Simulation summary

At the TM level, lanthanum indium sulfide (LaInS2) (space group R-3m) shows a CBM effective mass of 1.13 mₑ.

At the LDA level, Sn6O (space group P-31m) shows a mean atomic volume of 23.0 A^3/atom.

According to vdW-DF2, the La-Ni-Ga compound LaNi2Ga (space group R-3m) has a mean atomic volume of 19.9 A^3/atom.

At the PET-MAD-S 1.6 (machine-learned potential) level, RuPt2Zn (space group P4/mmm) (remark: without LO-TO splitting) shows a highest Γ-point phonon frequency of 205 cm-1.

According to SCAN, calcium bismuth hafnium oxide (CaBi2HfO6) (space group R3) (-2.4% biaxial strain in the (0001) plane) has a calculated energy gap of 3.50 eV.

According to WC, CoGe2Al6 (space group P-62m) has a calculated energy gap of 0.00 eV.

At the HISS level, FeCoB2 (space group Imm2) shows a calculated energy gap of 0.00 eV.

At the r2SCAN level, NiSiP (space group F-43m) shows a mean atomic volume of 13.6 A^3/atom.

At the HSE06 level, the Hf-Co-Al compound HfCo3Al2 (space group P4/mmm) shows a min. optical phonon freq. at Γ (imag. as negative) of 110.4 cm-1.

According to r2SCAN, magnesium selenide (MgSe2) (space group Pnnm) (remark: without LO-TO splitting) has a highest Γ-point phonon frequency of 279 cm-1.

At the r2SCANh level, lithium niobite (LiNbO2) (+2.4% biaxial strain in the (11-20) plane) shows a calculated energy gap of 2.15 eV.

According to LDA, In4PAsSb2 (space group R3m) (at 1.5 GPa) has a mean atomic volume of 29.1 A^3/atom.

At the SevenNet-l3i5 (machine-learned potential) level, Hf2CS (space group R-3m) (remark: without LO-TO splitting) shows a highest Γ-point phonon frequency of 634 cm-1.

At the r2SCAN level, gallium aluminum nitride (Ga5AlN6) (space group P3m1) shows an εs of 9.5.

According to LDA, Pb3Ge2SeTe4 (space group R3m) (remark: doubtful: it includes the strain energy of another functional's geometry) has a formation energy from the elements of -0.27 eV per atom.

According to PET-MAD-S 1.6 (machine-learned potential), BeZnGeTe4 (space group I-4) has an arithmetic mean of the Voigt and Reuss shear moduli of 24.84 GPa, a VRH-averaged elastic modulus E of 60.69 GPa, an elastic stiffness constant C11 of 57.04 GPa, an elastic stiffness constant C12 of 24.02 GPa, an elastic stiffness constant C13 of 26.37 GPa and an elastic stiffness constant C33 of 59.79 GPa.

According to HSE06, the Nb-Sc-Zn compound Nb3Sc2Zn (space group P4/mmm) has a mean atomic volume of 18.8 A^3/atom.

According to PBEsol, tin molybdenum germanide (SnMoGe2) (space group Pmc21) (on the lattice of SnPbGe2) (remark: without LO-TO splitting) has a highest Γ-point phonon frequency of 266 cm-1.

At the PET-OMAD-S (machine-learned potential) level, the Ba-Pd-Cd-Ga compound BaPdCdGa (space group R3m) (+2% uniaxial strain along [0001]) shows a mean atomic volume of 25.9 A^3/atom.

According to HSE12, scandium nitride (Sc2N) (space group P63mc) has a min. optical phonon freq. at Γ (imag. as negative) of 65.89 cm-1.

According to PBEsol, BaPt3P (space group P4mm) (on the lattice of SrPt3P) has a calculated energy gap of 0.00 eV.

According to PBEsol, Zn2Cd3SeS4 (space group Cm) has a CBM effective mass of 0.12 mₑ.

At the r2SCAN level, Li3NbS3Te (space group R3m) (-2% biaxial strain in the (0001) plane) shows an εs of 4.3.

According to rVV10, LaThSe4Cl4 (space group C2) has a mean atomic volume of 29.6 A^3/atom.